Calculations on Ru3CoNi8 in Pmmm with PET-OMat-S (machine-learned potential) yield a volume per atom of 11.7 Å³/atom. With DFT-PBEsol, we obtain for Ta2O5 in Pmmn (+2.25% biaxial strain parallel to (001), zero out-of-plane strain) a ΔE vs. the undeformed cell of 23.30 meV per atom and a mean in-plane stress (negative in compression) of 11.49 GPa. With mBJ, we obtain for SnGeS4 in P-3m1 (+3.38% shear strain between [11-20] and [0001]) (remark: doubtful) an effective mass of electrons of 0.50 m_0. With PBE+U, we obtain for VTi2La4O12 in P-1 a unit-cell parameter a of 5.586 Å, a cell parameter along the b axis of 5.600 Å and a cell parameter along the c axis of 9.339 Å. Calculations on AlSc2N3 in P-3m1 with DFT-r2SCAN yield a calculated VBM–CBM gap of 0.77 eV. Calculations on NiPtSi2 in Pmn21 (+3% uniaxial strain parallel to [010]) with vdW-DF-cx yield a volume per atom of 13.8 Å³/atom. Calculations on Ta4Ge3C in P-43m with DFT-PBEsol yield a minimum optical phonon frequency ω_min at the Γ point (imaginary modes negative) of -69.36 cm-1. Calculations on AlGa2YN4 in Pm (+1.6% uniaxial strain parallel to [100]) with HSE06@PBE yield a calculated VBM–CBM gap of 2.61 eV. With SevenNet-0 (machine-learned potential), we obtain for SnWO5 in Pmn21 (-1% biaxial strain in the (001) plane) a ΔE vs. the undeformed cell of 2.692 meV per atom and a mean in-plane stress (negative in compression) of -2.989 GPa. Calculations on γ-MgH2 in Pbcn (+1% biaxial strain in the (001) plane) with vdW-DF-cx yield an effective mass of electrons of 0.51 m_0. Calculations on Zn2AsI in P3m1 with DFT (LDA) (remark: without LO-TO splitting) yield a top zone-centre optical mode of 273 cm-1. Calculations on HfCrF6 in Fm-3m with DFT-PBEsol yield a density of states within about 0.2 eV of the Fermi energy of 0.540 states/eV per atom, a spin polarization ratio near the Fermi energy of 100 % and a max. atomic spin moment ms of 3.499 μ_B.